Calculated properties

FeAgK2F6 (R-3) | r2SCAN+U | distance to the convex hull: 6 meV per atom | mass density: 3.83 g/cm³